Simulation summary

Within DD-PBE0 on HSE06 geometries, a pair made of aluminum-site gallium and an aluminum vacancy in α-aluminum oxide (R-3c, no. 167) (charge 0, spin 3/2, about C1 symmetry, nucleus: Al with 6 O at 1.82 to 1.98 Å, 4.69 Å from the atom with the most spin, mean of 2 alike) (remark: a state with opposed spins is lower; the ground state is unsure; the isotropic part lacks core polarization) is found to have an a_iso(²⁷Al) of -8.51 MHz and a ²⁷Al anisotropic hyperfine constant b (A∥ = a + 2b) of 0.51 MHz.
Within PBEsol on HSE06 geometries, aluminum-site titanium in 2H-aluminum nitride (charge -1, spin 1, about C3v symmetry, nucleus: Al with 4 N at 1.89 to 1.93 Å, 4.73 Å from the atom with the most spin) (remark: the isotropic part lacks core polarization) is found to have an a_iso(²⁷Al) of -0.69 MHz and a ²⁷Al anisotropic hyperfine constant b (A∥ = a + 2b) of 0.01 MHz.